First-principles data

crystal  symmetry  system  theory  ionization energy [eV]
In7AlSb8(110) slab  F-43m, #216  In4Sb4 termination above In3AlSb4, from the bulk band edges  HSE06  4.86
AgHg2AlSe4(001) slab  I-42m, #121  half a plane of Hg termination above 2 Se, from the bulk band edges  HSE06  5.84
GeSi15(113) slab  P-1, #2  GeSi15 termination above GeSi15, from the bulk band edges  HSE06  5.24
IrF3(10-10) slab  R-3c, #167  IrF3 termination above IrF3, from the bulk band edges  r²SCAN  6.45